Computed values

Compound, Space group, Case, Theory, Remark, Result
"O-substituted ZrN(100) (7.2 N per nm² replaced, starting from the bare surface)", -, "reaction N(surface) + H2O(g) + 1/2 H2(g) → O(surface) + NH3(g), surface area of 0.84 nm² per cell", RPBE//r2SCAN+rVV10, not checked against measurements, average reaction energy from zero to this coverage -0.10 eV; average reaction energy from 4.8 per nm² to this coverage 0.11 eV
bare NiO(100), -, "etch step NF3(g) → F (on 1 Ni) + NF2 (on 1 Ni) (NF3 breaking its N-F bond), 1.38 nm² cell", RPBE//r2SCAN+rVV10, not checked against measurements; no Hubbard U, reactant adsorption energy before reaction (negative means binding) 0.20 eV; reaction energy from the separated reactants to the product -0.97 eV
adsorbed C2H5 on Rh(111) with preadsorbed F at 9.9 atoms/nm², -, in-plane cell area 1.01 nm², r2SCAN+rVV10//rev-vdW-DF2, the same calculation in rev-vdW-DF2 missed its lab check on clean surfaces; the slab's lower magnetic state isn't used, formation energy relative to CH4(g) and H2(g) 0.85 eV; shift in adsorption energy vs. the clean surface (positive if weaker) -0.10 eV
oxidative addition reaction Pt(CH2CHCH2)2 + SiH4 → PtH(CH2CHCH2)2(SiH3) in the gas phase, -, -, ωB97X-D3(BJ), -, "ΔS‡(298 K, 1 bar) relative to separated reactants on the singlet surface -136.9 J/(mol K); ΔZPVE from the separated reactants to the singlet TS 5.5 kJ/mol"
anatase TiO2(001) surface hydroxylated with 4.7 singly coordinated (terminal) OH per nm², -, "reaction O-H* + O-Ti(OEt)3* → (O)2Ti(OEt)2* + EtOH (later ligand exchange; following O-H* + Ti(OEt)4 → O-Ti(OEt)3* + EtOH; the grafted Ti is bonded to one O and one OH of the surface), A = 1.28 nm² per surface cell", ωB97M-V//r2SCAN+rVV10, not checked against measurements, "E_rxn to fully separated products 1.00 eV; best-site reaction energy, products separated 0.97 eV; ΔE_rxn (adsorbed products, before desorption) 0.37 eV; desorption energy of the gas-phase product 0.63 eV"
H2 adsorbed on Mo(110) precovered with 1.7 PhMe per nm², -, in-plane cell area 1.75 nm², r2SCAN+rVV10//rev-vdW-DF2, "the search may have missed a lower arrangement of the layer; a rough estimate, and no saddle", "energy barrier for the molecule to penetrate the adlayer, relative to the gas phase 0.43 eV"
the second intermediate in the aqueous cleavage of the Si-O bond of Si(OH)3-OH by water (helped by NH3), -, "3 further explicit waters, etchant at 1 mol/L, associative path; at this point: adduct", ωB97M-V/SMD//B3LYP-D4, -, Wiberg bond index of the Si–O bond to the leaving group 0.55; IAO atomic charge at the Si centre 1.86 e; q_IAO(leaving O) -0.91 e
"(0001) face of low quartz (α-SiO2), terminated by geminal silanols at 9.7 per nm²", -, "Si atom (in SiH3; bonded to 3 H, and to O of the surface) of the adsorbed product of the step O-H* + SiH3(NiPr2) → O-SiH3* + HNiPr2, 0.70 nm⁻² coverage", PBEsol ΔSCF on r2SCAN+rVV10 geometries, "its lab check passed, but had no case like this; the product may have lower forms", "Si 2p3/2 core-level binding energy (CLBE, from the surface's pre-adsorption vacuum level, aligned to one measured peak) 107.26 eV; EB(Si 2p3/2) − EB(substrate Si 2p3/2) -1.17 eV"
a-InGaZnO (In:Ga:Zn = 1:4:1), -, "Zn atom (bonded to 4 O; to 5 O without the defect; 3.80 Å from the defect) at an O vacancy with one H 2.6 Å away (charge -1; as H on metal; the missing O was bonded to 1 In and 2 Ga; the metals nearest to the vacant site are Ga at 1.4 Å, In at 1.9 Å, Ga at 2.1 Å, Zn at 3.1 Å and Ga at 3.4 Å)", r2SCAN meta-GGA, "such values missed their lab check; a learned potential made the glass; metals trap two of the electrons, and in HSE06 such forms are almost never as stable as charge +1", QCC C_Q for Zn-67 -17.7 MHz; electric field gradient asymmetry parameter 0.54
2H-AlN, -, "Ti-for-Al substitution, charge 0, spin 1/2, about Cs symmetry, nucleus: Al with 4 N at 1.88 to 1.90 Å, 3.16 Å from the atom with the most spin, mean of 2 alike", PBEsol on HSE06 geometries, -, quadrupole coupling constant CQ(²⁷Al) 2.09 MHz; ∫(ρ↑ − ρ↓) dV over the atom's Voronoi cell 0.011 electrons
amorphous La2Hf2O7, -, "reaction La-O + H2O → La-OH + H-O of one molecule with one La-O bond, at one 2.5 Å bond picked for a low product, with the attacked La bonded to 7 O, and the leaving O to 2 Hf and 1 La at angles of 105° and 108° to the bond, with the molecule beside it, before it reacts", r2SCAN+rVV10, a learned potential made the glass; other bonds change too, q_Bader(attacked La) 2.18 e; AIM charge on the departing oxygen atom -1.30 e; Bader charge q of the O from the incoming molecule -1.34 e; Bader charge of the transferred hydrogen 0.66 e
non-crystalline In-Ga oxide of metal composition In:Ga = 1:2, -, "In atom (bonded to 5 O; 3.57 Å from the defect) at an O vacancy holding two H (charge +2; as one H on metal and a hydroxyl; the missing O was bonded to 2 Ga; nearest metals Ga at 1.8 Å, Ga at 2.0 Å, Ga at 2.7 Å, In at 3.3 Å and In at 3.5 Å)", HSE06 on r2SCAN geometries, "such values missed their lab check, which had only other elements; a learned potential made the glass", nuclear quadrupole interaction constant C_Q(¹¹⁵In) -260 MHz
beta-Ga2O3, C2/m, "Co on Ga's site, charge 0, on the Ga site with 6 O at 1.94 to 2.07 Å, atom: O with 3 Ga at 1.87 to 2.08 Å and 1 Co at 1.93 Å, 1.9 Å from the defect", r2SCAN ΔSCF, such values missed their lab check; the ground state's spin is unsure, oxygen 1s core-electron binding energy minus its value at the same site in the defect-free lattice 0.04 eV; O 1s BE shift referenced to the mean over O sites in the pristine host 0.14 eV; initial-state contribution to the O 1s core-level shift relative to the same site in the perfect crystal 0.25 eV; final-state term of the O 1s CLS (referenced to the equivalent site in the defect-free bulk) -0.21 eV
the aqueous cleavage of the Ge-O bond of Ge(OGeH3)2(OH)-OGeH3 (a cluster model of GeO2) by HF2⁻, -, "3 further explicit waters, etchant at 1 mol/L, associative path", PBE0-D3(BJ)/SMD//B3LYP-D4, this method missed its lab check, "free energy of the pre-reaction complex with respect to the isolated reactants at 25 °C 14.4 kJ/mol; activation free energy from the separated reactants to the first transition state (Ge–F bond formation) at 25 °C 44.0 kJ/mol; free energy of intermediate 1 (adduct) at 25 °C with respect to the separated reactants 23.4 kJ/mol; ΔG of the second intermediate vs. separated reactants (adduct, 25 °C) 25.1 kJ/mol; free energy of the product complex with respect to the isolated reactants at 25 °C 7.1 kJ/mol"
orthorhombic HfSi2, "Cmcm, #63", "freestanding 0.47 nm thick membrane with (110) surface orientation, made, 8 atomic planes thick, silicon outermost on each side, initially 0.38 Å from the silicon plane beneath, conduction along [1-10] at 300 K", PBEsol + non-self-consistent spin-orbit coupling on rescaled r2SCAN geometries, not checked against measurements, Sharvin conductance per unit width with EF shifted by -0.2 eV 2.13 G₀/nm; Sharvin conductance per unit width with EF shifted by -0.1 eV 2.12 G₀/nm; Sharvin conductance per unit width with EF shifted by +0.1 eV 2.45 G₀/nm; Sharvin conductance per unit width with EF shifted by +0.2 eV 2.64 G₀/nm
"hydroxylated wurtzite ZnO(0001), with 5.6 bridging OH per nm²", -, "C atom (bonded to 2 H, C and Zn) of intact adsorbed ZnEt2, coverage 0.92 per nm²", HSE06 ΔSCF on r2SCAN+rVV10 geometries, "not checked against measurements; the slab has an unscreened polarization field; at best metastable, as a reacted form is lower; a bond of the surface opens", "ΔEB(C 1s) vs. C bonded to 2 H, C and Zn in the free ZnEt2 molecule -2.23 eV"